Simulation summary

According to GGA-PBE, Se [Pm-3m] (remark: doubtful: it includes the strain energy of another functional's geometry) has a relative energy E$_{rel}$ (reference: P3221 structure) of 163.5 meV per atom.
According to r2SCAN meta-GGA, GeO2 [Fm-3m] (remark: doubtful: it includes the strain energy of another functional's geometry) has a relative energy E$_{rel}$ (reference: P3221 structure) of 651.2 meV per atom.
According to r2SCAN meta-GGA, SiO$_2$ [I4$_1$/amd] has a relative energy E$_{rel}$ (reference: P3221 structure) of 211.3 meV per atom.
At the WC level, HgTe [F-43m] shows a relative energy E$_{rel}$ (reference: P3221 structure) of -25.94 meV per atom.
According to MACE-MPA-0 (machine-learned potential), SnO$_2$ [P3$_1$21] has a relative energy E$_{rel}$ (reference: P3221 structure) of 0.00 meV per atom.